Simulation summary

[r²SCAN+rVV10 shifted to the HSE06 gap] C4H8CuO6 in P-1: long-wavelength refractive index = 1.57, ε_inf = 2.47, refractive index at 589 nm = 1.59, optical anisotropy Δn in the long-wavelength limit = 0.059, double refraction for 589 nm light = 0.057, V-number = 43
[r²SCAN+U+rVV10 shifted to the HSE06 gap] Na3Tl3VBr8 in R-3m: long-wavelength refractive index = 1.91, ε_inf = 3.64, refractive index at 589 nm = 1.96, optical anisotropy Δn in the long-wavelength limit = 0.092, double refraction for 589 nm light = 0.106, V-number = 22
[r²SCAN+rVV10 shifted to the HSE06 gap] NbOIBrCl in C2: long-wavelength refractive index = 2.39, ε_inf = 5.72, refractive index at 589 nm = 2.81, optical anisotropy Δn in the long-wavelength limit = 0.291, double refraction for 589 nm light = 0.652, photon energy at which the direct absorption coefficient reaches 1 μm⁻¹ = 2.20 eV
[r²SCAN+U shifted to the HSE06 gap] Mn5SnO8 in P1: long-wavelength refractive index = 2.44, ε_inf = 5.93, refractive index at 589 nm = 2.08, optical anisotropy Δn in the long-wavelength limit = 0.344, double refraction for 589 nm light = 0.844, photon energy at which the direct absorption coefficient reaches 1 μm⁻¹ = 1.32 eV
[r²SCAN shifted to the HSE06 gap] Ho3Al5O12 garnet (remark: 4f levels left out): long-wavelength refractive index = 1.79, ε_inf = 3.21, refractive index at 589 nm = 1.81, V-number = 66, photon energy at which the direct absorption coefficient reaches 1 μm⁻¹ = 6.93 eV, calculated blueshift of the absorption onset from the bandgap = 0.58 eV; vs expt.: refractive index = 1.863 (garnet, single crystal, at 589 nm)
[r²SCAN shifted to the HSE06 gap] Na3LiRuO5 in P-1: long-wavelength refractive index = 2.48, ε_inf = 6.17, refractive index at 589 nm = 1.77, optical anisotropy Δn in the long-wavelength limit = 0.482, double refraction for 589 nm light = 1.072, photon energy at which the direct absorption coefficient reaches 1 μm⁻¹ = 1.56 eV
[r²SCAN shifted to the HSE06 gap] YBiO4 in C2/c: long-wavelength refractive index = 2.22, ε_inf = 4.94, refractive index at 589 nm = 2.38, optical anisotropy Δn in the long-wavelength limit = 0.111, double refraction for 589 nm light = 0.118, photon energy at which the direct absorption coefficient reaches 1 μm⁻¹ = 2.40 eV
[r²SCAN+rVV10 shifted to the HSE06 gap] C10H10CdCl2N2S2 in C2/c: long-wavelength refractive index = 1.89, ε_inf = 3.57, refractive index at 589 nm = 1.97, optical anisotropy Δn in the long-wavelength limit = 0.395, double refraction for 589 nm light = 0.484, V-number = 13
[r²SCAN shifted to the HSE06 gap + SOC] Ba2SrUO6 in R-3: long-wavelength refractive index = 1.92, ε_inf = 3.69, refractive index at 589 nm = 1.96, optical anisotropy Δn in the long-wavelength limit = 0.024, double refraction for 589 nm light = 0.026, V-number = 37
[r²SCAN+U shifted to the HSE06 gap] NaCeSn2Cl8 in P-1: long-wavelength refractive index = 1.78, ε_inf = 3.15, refractive index at 589 nm = 1.81, optical anisotropy Δn in the long-wavelength limit = 0.045, double refraction for 589 nm light = 0.050, V-number = 34
[r²SCAN+U shifted to the HSE06 gap] Tb2Co(SO4)2(TeO3)2 in P-1: long-wavelength refractive index = 1.82, ε_inf = 3.30, refractive index at 589 nm = 1.84, optical anisotropy Δn in the long-wavelength limit = 0.083, double refraction for 589 nm light = 0.092, V-number = 44
[r²SCAN shifted to the HSE06 gap] BaAg6F12 in R-3m: long-wavelength refractive index = 4.82, ε_inf = 23.2, optical anisotropy Δn in the long-wavelength limit = 4.350, double refraction for 589 nm light = 0.934, photon energy at which the direct absorption coefficient reaches 1 μm⁻¹ = 0.55 eV, calculated blueshift of the absorption onset from the bandgap = 0.04 eV
[r²SCAN shifted to the HSE06 gap] KBe2InF8 in C2/m: long-wavelength refractive index = 1.36, ε_inf = 1.86, refractive index at 589 nm = 1.37, optical anisotropy Δn in the long-wavelength limit = 0.010, double refraction for 589 nm light = 0.011, V-number = 100
[r²SCAN shifted to the HSE06 gap] RbTl(BF4)2 in R-3m: long-wavelength refractive index = 1.46, ε_inf = 2.13, refractive index at 589 nm = 1.47, optical anisotropy Δn in the long-wavelength limit = 0.001, double refraction for 589 nm light = 0.002, V-number = 64
[r²SCAN+U shifted to the HSE06 gap] NaVO(PO4) in Pnma: long-wavelength refractive index = 1.83, ε_inf = 3.35, refractive index at 589 nm = 1.87, optical anisotropy Δn in the long-wavelength limit = 0.223, double refraction for 589 nm light = 0.249, V-number = 28
[r²SCAN shifted to the HSE06 gap] Ca3UN4 in P2/c: long-wavelength refractive index = 2.45, ε_inf = 6.00, refractive index at 589 nm = 2.60, optical anisotropy Δn in the long-wavelength limit = 0.138, double refraction for 589 nm light = 0.163, V-number = 12